{"compound": "Zn3Ta2O8", "space_group": "C2/c", "method": "r2SCAN, quasi-harmonic to first order", "r2SCAN-calculated mean Grüneisen constant at 300 K": 0.36, "constant-volume thermal pressure coefficient at 300 K from the r2SCAN functional [MPa/K]": 0.94}